We ran RPBE//r2SCAN+rVV10 on the reaction Sc(dmae)2* + F* + Hdmae(g) → Sc(dmae)3* + HF(g) (dmae = 2-dimethylaminoethoxide) at a top Sc atom (originally bonded to 5 F) on fivefold-coordinated site on ScF3(100) (1.62 nm² cell) (remark: not checked against measurements; a state may be metastable; crowded by its periodic images; includes a rearrangement of the surface) and found that its reaction energy of the ligand's uptake is 1.20 eV.

We ran rev-vdW-DF2//r2SCAN+rVV10 on the reaction O-Si(SiCl3)Cl2* + glycol → O-Si(SiCl3)Cl(OCH2CH2OH)* + HCl (co-reactant's ligand exchange; following O-H* + Si2Cl6 → O-Si(SiCl3)Cl2* + HCl; the grafted Si is bonded to one O of the surface; SiCl3 = trichlorosilyl) on hydroxylated α-cristobalite SiO2(101) (single silanols, 4.9 OH/nm²) (1.63 nm² cell) (remark: r2SCAN+rVV10 missed its lab check on barriers; a higher saddle may lie on the way) and found that its Ea (from the adsorbed state) is 0.61 eV, its transition state energy ETS referenced to the non-interacting reactants is -0.41 eV, its back-reaction barrier from the surface-bound products is 0.43 eV and its overall Ea (max. rise from any state to a later state, incl. desorption) is 0.66 eV.

When an O atom (bonded to 3 In and 1 Zn; 3.46 Å from the defect) at an O vacancy with one H 2.8 Å away (charge -1; as H on metal; the missing O was bonded to 4 In; the metals nearest to the vacant site are In at 1.7 Å, In at 2.0 Å, In at 2.2 Å, In at 2.4 Å and Ga at 3.4 Å) in amorphous multicomponent oxide with In, Ga and Zn cations in a mole ratio of 3:2:1 is calculated with r2SCAN meta-GGA (remark: not checked against measurements; a learned potential made the glass; it may ionize in a larger cell; metals trap two of the electrons, and in HSE06 such forms are almost never as stable as charge +1; without the cell's charged background, about 0.2 eV higher per unit of positive charge; with the core hole its sign may differ), the O 1s binding energy shift in the initial-state approximation, relative to the O mean in the pristine film is 0.10 eV and the defect-induced initial-state shift in the O 1s binding energy of the same atom is -0.16 eV.

We ran HSE06 hybrid DFT on a vacancy of Zn in zinc-blende ZnSe in F-43m (net spin 1 μB at charge +1 and 0 μB at charge 0) (remark: the same atoms are lower as another defect) and found that its trap level Et − Ev (+/0) is 0.07 eV and its trap depth Ec − Et (+/0) is 2.36 eV.